VW3O8 (vanadium tungsten oxide) in Immm / GGA-PBEsol / electronic density of states near the Fermi level (within about 0.4 eV): 0.390 states/eV per atom / near-EF spin polarization: 0.96 % / maximum site-projected spin moment: 0.871 Bohr magnetons
chalcopyrite CuAlS2 in I-42d, +1% biaxial strain in the (001) plane / r²SCAN / average electron effective mass: 0.43 m_0; vs experimental value: unstrained CuAlS2 (I-42d): electron mass 0.12 m_e (single crystal, exciton reflectivity analysis)
Ra4SrTe5 in R-3m / PET-MAD-S 1.6 (machine-learned potential) / ΔHf: -1.89 eV atom⁻¹
C3H9ClSn in P21/m, at 1 GPa / r²SCAN+D3(BJ) / calculated band gap: 5.27 eV
Mg3Nb2Se8 in C2/m / r²SCAN-L (remark: doubtful) / orientationally averaged effective hole mass (harmonic average): 1.049 m_0
Ru-Ag-Cu compound Ru2AgCu5 in P3m1, in the unit cell of Ru2NiCu5 / GGA-PBEsol (remark: doubtful: the average over energy may be far from the value at the Fermi level itself, and can even change the other way) / electronic density of states near the Fermi level (within about 0.2 eV): 0.775 states/eV per atom
Mn-Al compound Mn2Al in I4/mmm, -1% biaxial strain parallel to (110) / MACE-MPA-0 (machine-learned potential) / E(ε) − E(0): 2.152 meV per atom / half-trace of the in-plane stress tensor (compression negative): -3.058 GPa
ScAl6GaN8 in P3m1, +3.6% uniaxial strain along [0001] / rSCAN / cell volume per atom: 11.2 Å³/atom
La3Fe2O7 (lanthanum iron oxide) in I4/mmm / MACE-MPA-0 (machine-learned potential) / isotropic shear modulus μ (Hill approximation): 56.19 GPa / modulus of elasticity (Hill average): 148.3 GPa / elastic constant C11: 218.8 GPa / elastic constant C12: 85.53 GPa / elastic constant C13: 97.80 GPa / elastic constant C33: 232.3 GPa
Mg3STe2 in Imm2 / r²SCAN (remark: without LO-TO splitting) / highest optical phonon frequency at Γ: 328 cm⁻¹
C9H5N in P-1, -1.5% biaxial strain parallel to (010) / Hartree-Fock (remark: doubtful: the k-mesh, or the interpolation on it, may be too coarse) / calculated band gap: 9.17 eV
VTe2 (vanadium telluride) in P63mc, at 2 GPa / PBEsol+DMFT / calculated band gap: 0.00 eV
U-Co-Ga compound UCoGa in P-62m / r²SCAN (remark: doubtful) / speed of sound (shear waves, polycrystal): 2.074 km/s / Debye temperature from elastic constants: 270.6 K
Mg-Zn-La-Sn compound MgZnLa2Sn2 in Immm / PET-MAD-S 1.6 (machine-learned potential) / ΔHf: -0.63 eV atom⁻¹
PtAuPb2 in R-3m / r²SCAN (remark: doubtful) / mean NN distance: 2.866 Å
MgIn2SnN4 (magnesium indium tin nitride) in I-42m / r²SCAN / Debye temperature from elastic constants: 427.6 K
cubic Cu3N, +0.8% biaxial strain parallel to (110) / HSE / calculated band gap: 0.88 eV; vs experimental value: unstrained Cu3N (Pm-3m): band gap 1.75 eV
GdPd2In3 in P6/mmm / GGA-PBEsol / electronic density of states near the Fermi level (within about 0.2 eV): 0.609 states/eV per atom / near-EF spin polarization: -31.17 % / maximum site-projected spin moment: 7.013 Bohr magnetons
V-Ni compound VNi7 in Fm-3m / HSE (remark: doubtful) / cell volume per atom: 11.5 Å³/atom
Ge2PbCl7F in Cm / r²SCAN+rVV10 / ΔHf: -1.24 eV atom⁻¹
BiNbO4 (bismuth niobium oxide) in I41/a / HSE / average electron effective mass: 0.95 m_0
Nb2GeSTe in P3m1 / RPA@r²SCAN / ΔHf: -0.54 eV atom⁻¹
Cu2Ga4S6IBr in P1, at 1.5 GPa / GGA-PBEsol / cell volume per atom: 21.2 Å³/atom
Ta-Mo compound TaMo15 in Pm-3m, +1.5% biaxial strain parallel to (001) / MS1 / calculated band gap: 0.00 eV
BaSrScSbO6 in R3 / GGA-PBEsol / average electron effective mass: 0.61 m_0
TiSi3O8 in P2/m, under biaxial strain of +1.5% in the (001) plane, other dimensions fixed / r²SCAN / mean NN distance: 1.815 Å / minimum first-shell distance around O: 1.788 Å / d_max from O to its first coordination shell: 2.013 Å
LaPdPtGe2 (lanthanum palladium platinum germanide) in I-4m2 / HSE / softest optical mode frequency at q = 0 (negative if unstable): 35.02 cm⁻¹
ordered In0.4Al0.6N in C2/m / r²SCAN / cell volume per atom: 10.1 Å³/atom
Sn2Si2SbPAs2 in C2 / WC / calculated band gap: 0.00 eV
TaWMo2Se8 (tantalum tungsten molybdenum selenide) in P-6m2, under biaxial strain of +3% in the (0001) plane, other dimensions fixed / rev-vdW-DF2 / electronic density of states near the Fermi level (within about 0.4 eV): 0.216 states/eV per atom / E(ε) − E(0): 23.66 meV per atom / half-trace of the in-plane stress tensor (compression negative): 5.794 GPa
MnNiN2 (manganese nickel nitride) in I-42d / PET-OMat-S (machine-learned potential) / ΔHf: -0.18 eV atom⁻¹
SbSeCl in Cm / HISS+SOC (remark: doubtful: it includes the strain energy of another functional's geometry) / relative energy vs. P21/m ordering: 0.908 meV per atom